hydroxylated hexagonal La2O3(0001), with 10.0 OH per nm², surface O atom (bonded to H and 2 La; donating an H bond to O; 0.1 Å above the adsorbate-free surface's top heavy atom) beside the adsorbed product of the step O-Zr(NEtMe)3* + H2O → O-Zr(NEtMe)2(OH)* + HNEtMe (earlier: Zr(NEtMe)4 binds at O-H and loses NEtMe as HNEtMe), coverage 0.83 per nm²
functional: r2SCAN ΔSCF on r2SCAN+rVV10 geometries
remark: its lab check passed, but had no case like this; one of several forms of this termination; the surface is metastable, as it has a lower form; the substrate's O line converged slowly; the product may have lower forms; a little less sure, as it converged slowly
XPS chemical shift of O 1s from the substrate component: 1.39 eV
O 1s core-level shift from the substrate line (final-state part only): 1.18 eV

the aqueous cleavage of the Si-O bond of Si(OH)F2-OSi(OH)3 (a cluster model of SiO2) by two HF, 3 further explicit waters, etchant at 1 mol/L, its parts already together, associative path
functional: ωB97M-V/C-PCM//B3LYP-D4
remark: this method missed its lab check; the change with temperature is unreliable
log10 of the pseudo-first-order Eyring rate constant per bond in s⁻¹ at 80 °C and 1 mol/L preassociated etchant: 5.0

an α-In2Se3-type monolayer of AlGaTe3 (Te-Al-Te-Ga-Te from the bottom), the polar form is the one with its fourfold metal below, in the reversed form with its fourfold metal above, on the polar form's lattice
functional: PBEsol
remark: not checked against measurements; the polar form is unstable
vacuum-aligned VBM (upper-side vacuum): -4.371 eV
EC − E_vac,top: -3.720 eV

the reaction Co(EtCp)2(g) + 2 SiCl4(g) + 9 H2(g) → CoSi2(s) + 7 C2H4(g) + 8 HCl(g)
functional: r2SCAN+rVV10//rev-vdW-DF2
remark: this method missed its lab check, putting depositions too far uphill
reaction energy (electronic): 7.03 eV
ΔG at 200 °C with each gas at 1 bar: 4.32 eV
ΔG at 300 °C with each gas at 1 bar: 3.64 eV
ΔG at 400 °C with each gas at 1 bar: 3.00 eV

SiC (space group F-43m), N on C's site at the Si core of the 30° Shockley partial, Burgers vector 1/6⟨112⟩, line along ⟨110⟩, glide plane (111), core structure: glide set, with its core atoms paired along the line, one defect per 12.3 Å of line
functional: HSE06 on r2SCAN geometries
remark: not checked against measurements
lowest-formation-energy charge state in the dislocation core, EF at midgap: 1 e
equilibrium charge state q in the bulk for EF = E_VBM + Eg/2: 1 e

rhombohedral LAO (space group R-3c, rhombohedral), H interstitial (H_i), spin magnetic moments of 1 and 0 μB in charge states 0 and -1, respectively
functional: r²SCAN
remark: one charge is never the lowest (negative U); one vibration describes it poorly; such barriers missed their lab check, and real ones can be far lower
electron capture barrier Eb (classical, CCD, initial charge state q = 0): 0.00 eV
Marcus barrier for electron capture in charge state 0: 0.01 eV

amorphous In-Ga-Zn oxide (In:Ga:Zn = 1:1:4), In atom (with a share of the trapped electrons; neighbours O at 2.08, 2.09 and 2.12 Å; nearest metal In at 2.77 Å; 3.54 Å from the defect) at interstitial H (charge -1; as a hydroxyl; nearest metals Zn at 2.5 Å, Zn at 2.5 Å, In at 2.7 Å, Zn at 2.7 Å and Zn at 2.8 Å)
functional: r²SCAN
remark: a learned potential made the glass; metals trap two of the electrons, and in HSE06 such forms are almost never as stable as charge +1; includes a lasting rearrangement of the glass
ns(defect) − ns(no defect) within the same atom's sphere: 0.11

bare C54-TiSi2(001), surface Si atom (bonded to 2 Si and 2 Ti, and to C of the adsorbate; level with the adsorbate-free surface's top heavy atom; one of 2 alike) beside reacted CF (split into C (on Si and Ti) and F (on Ti)), coverage 0.64 per nm²
functional: r2SCAN on r2SCAN+rVV10 geometries
remark: the thin slab distorts; the surface is metastable, as it has a lower form; other products may be lower
atoms-in-molecules (AIM) charge on Si in the ground state: 0.57 e
QTAIM charge of Si in the presence of the core hole, including the hole's charge: -0.18 e

thermal ALD of Ni2Al3 on Al-terminated Ni2Al3(10-11) from Ni(iPr-dad)2, then Al(CH3CH(CH2)CH3)3, doses: 10 Pa for 2 s then 100 Pa for 10 s, with 5 s purges, iPr-dad: 1,4-diisopropyl-1,4-diazabutadiene
functional: a mean-field microkinetic model on r2SCAN+rVV10//rev-vdW-DF2 (worse than guessing on published processes)
remark: this model missed its lab check; the precursor already loosens a ligand as it lands; the model has no sink for the precursor's carbon, so any that stays limits growth; the cycles deposit an excess of the co-reactant's metal, with solid AlN favoured; the co-reactant alone keeps depositing its own metal
net Al gain per ALD cycle at a substrate temperature of 200 °C: 4.5 atoms/nm²
net Ni gain per ALD cycle at a substrate temperature of 200 °C: 0.00 atoms/nm²
net Al gain per ALD cycle at a substrate temperature of 300 °C: 9500 atoms/nm²
net Ni gain per ALD cycle at a substrate temperature of 300 °C: 0.00 atoms/nm²
net Al gain per ALD cycle at a substrate temperature of 400 °C: 190000 atoms/nm²
net Ni gain per ALD cycle at a substrate temperature of 400 °C: 0.00 atoms/nm²

non-crystalline In–Ga–Zn oxide with [In]:[Ga]:[Zn] = 2:1:3, Zn atom (bonded to 4 O at 1.90 to 2.00 Å), defect-free, melt-quenched sample 6
functional: LAK on r2SCAN geometries
remark: such values missed their lab check; a learned potential made the glass
⁶⁷Zn quadrupole coupling constant (C_Q): -19.5 MHz

glassy GeSe, reaction Ge-Se + CH3OH → Ge-OCH3 + H-Se of one molecule with one Ge-Se bond, attack on the Ge of an GeSe4 unit at one 2.36 Å bond chosen for a low saddle point, leaving Se shared by 2 Ge with a bridging angle of 97°
functional: r2SCAN+rVV10
remark: a learned potential made the glass
ΔE_ZPE (free gas + empty glass → pre-reactive complex): 0.04 eV
zero-point energy correction to the reaction energy (relative to the free gas and the empty glass): -0.06 eV

Sc at the Cu(111)/β-Si3N4(0001) coincidence interface, interfacial solute density of one atom per 0.50 nm², 9:1 surface cells in coincidence at 0°, Si3N4 side strained by -0.3% and -0.3%
functional: r²SCAN
remark: not checked against measurements; an idealized interface, with no sites tried inside the Si3N4; the conductor would break within itself first; the fracture surfaces are metastable
E_seg,FS (solute, bulk Cu substitutional site to Cu fracture surface, negative if bound): -0.72 eV

non-crystalline In-Ga oxide of metal composition In:Ga = 3:1, Ga atom (neighbours O at 1.85, 1.85 and 1.91 Å; nearest metal In at 3.16 Å; 1.86 Å from the defect) with the most spin in its sphere at an O vacancy with one H 2.6 Å away (charge 0; as H on metal; the missing O was bonded to 2 In and 1 Ga; the metals nearest to the vacant site are Ga at 1.9 Å, In at 2.3 Å, In at 2.3 Å, Ga at 3.0 Å and In at 3.4 Å)
functional: HSE06 on r2SCAN geometries
remark: a learned potential made the glass; this form is never the stable one in HSE06
integrated s spin density within the atom's PAW sphere: 0.115 electrons
on-site p spin magnetisation within the PAW radius: 0.113 electrons
d-orbital spin population in the atom's PAW sphere: 0.004 electrons

CH3CHOH/Ru(0001) precovered with hfac at a density of 1.3 nm⁻², 1.59 nm² cell, hfac: hexafluoroacetylacetonate
functional: optB88-vdW//rev-vdW-DF2
remark: the same calculation in rev-vdW-DF2 missed its lab check on clean surfaces; the clean surface's cell may differ in width
shift in adsorption energy vs. the clean surface (positive if weaker): -0.33 eV

one C atom on free-standing pristine graphene
functional: RPBE-D3(0) on r2SCAN+rVV10 geometries
remark: r2SCAN+rVV10 missed the one such barrier measured; bonds of the sheet break open; changing places with one of the sheet's atoms may be far easier; changing places with one of the sheet's atoms is probably far easier; partly strain, at r2SCAN+rVV10's lattice constant
energy of the penetration transition state with respect to the isolated atom: 1.51 eV

N on O's site near the interface of amorphous HfO2 on amorphous In3GaZn2O8, 6.4 Å into the amorphous In3GaZn2O8 from interface 1, at a site bonded to 1 Ga + 2 In + 1 Zn
functional: HSE06
remark: one site in one model; one charge is only metastable; the glass itself may hold the carrier; includes a wider rearrangement of the stack; this method missed its lab check
ε(+2/+1) − E_VBM, a-In3GaZn2O8: 2.42 eV
trap depth below the conduction band of amorphous In3GaZn2O8, +2/+1 transition: -0.16 eV
ε(+2/+1) − E_VBM, a-HfO2: 2.58 eV
trap depth below the conduction band of amorphous HfO2, +2/+1 transition: 2.98 eV

aminated (001) surface of monoclinic HfO2 with 3.8 bridging NH2 and 3.8 bridging OH groups per nm², C atom (in C4F5; bonded to 2 C, and to O of the surface) of reacted hexafluorobutadiene (split into C4F5 (on O) and F (on Hf)), coverage = 0.95/nm2
functional: r2SCAN+rVV10
remark: the surface is metastable, as it has a lower form; other products may be lower
shortest C–C bond: 1.34 angstrom
longest C–C bond: 1.46 angstrom
C–O bond length to the surface: 1.34 angstrom
Δz above the uppermost heavy atom of the adsorbate-free surface: 1.9 angstrom

amorphous WO3 with one added Ru atom, averaged over the lowest-energy site in each cell
functional: DD-PBE0 on r2SCAN geometries
remark: not checked against measurements; a learned potential made the glass; charge or spin leaves the guest in some cells; an electronic state is unsure; this method may prefer other sites
(+/2+) level relative to the valence band maximum: 3.96 eV
(0/+) level relative to the valence band maximum: 4.57 eV

non-crystalline Ga2O3, Ga atom (with a share of the trapped electrons; neighbours O at 1.91, 2.01, 2.01, 2.09 and 2.13 Å; nearest metal Ga at 2.73 Å; 1.72 Å from the defect) at an O vacancy (charge 0; the missing O was bonded to 4 Ga; nearest metals Ga at 1.2 Å, Ga at 1.7 Å, Ga at 2.2 Å, Ga at 2.5 Å and Ga at 3.5 Å)
functional: HSE06 on r2SCAN geometries
remark: such values missed their lab check; a learned potential made the glass
⁷¹Ga NMR quadrupolar coupling parameter C_Q: -5.7 MHz
EFG tensor asymmetry: 0.41

gaseous SnMe2I2, name: diiododimethyltin
functional: binary-encounter-Bethe (BEB) theory on G0W0 levels//ωB97X-D3(BJ)
remark: not checked against measurements
electron kinetic energy at the ionisation cross-section peak (E_peak): 57 eV

reaction SiF3(SbH2) + H2O2 → SiF3(OSbH2) + H2O in aqueous solution, undissociated species, c = 1 mol/L, pure H2O as implicit solvent only
functional: ωB97M-V/C-PCM//B3LYP-D4
remark: checked against only a few measurements
reaction free energy at 25 °C: -426.8 kJ mol⁻¹

process H2O + Zr(OH)3(OZrF2(OH)) → ZrF2(OH)2 + Zr(OH)4 in the aqueous phase, undissociated species, c = 1 mol/L, pure H2O as implicit solvent only
functional: ωB97M-V/SMD//B3LYP-D4
remark: checked against only a few measurements
reaction free energy at 25 °C: 2.8 kJ mol⁻¹
change in electronic energy on reaction: 43.5 kJ mol⁻¹

gaseous ScEt2(NH2)⁻, doublet, rearranged, anion of: amidodiethylscandium
functional: ωB97X-D3(BJ)
closest Sc-C distance: 2.246 angstrom
internuclear separation R(Sc–N): 2.038 angstrom

an interstitial O2 molecule in amorphous In-Ga oxide (In:Ga = 1:5), at a site beside a void where it rests at charge 0 as a triplet O2 molecule, with O bonded to no metal, and O bonded to no metal
functional: DD-PBE0
remark: a learned potential made the glass; not checked against measurements, and a related check on crystals missed; one site in one model
(2-/0) level's depth below the conduction band minimum: 1.41 eV
(-/0) level's depth below the conduction band minimum: 1.69 eV
(2-/-) level's depth below the conduction band minimum: 1.13 eV